When ordered Cd0.5Zn0.5S [R3m] is calculated with GGA-PBEsol, the lattice constant a is 3.944 Å, the lattice constant c is 19.56 Å, the density is 4.574 g/cm³ and the mean distance to the nearest neighbour is 2.372 Å.